zinc oxide, oxygen vacancy defect, charge +1, spin 1/2, about C3v symmetry, nucleus: Zn with 3 O at 1.92 Å, 3.41 Å from the atom with the most spin / DD-PBE0 on HSE06 geometries (remark: this charge is never the stable one; the isotropic part lacks core polarization) / isotropic hyperfine coupling constant of ⁶⁷Zn 38.8 MHz / ⁶⁷Zn dipolar hyperfine coupling T (A∥ = a_iso + 2T) 4.71 MHz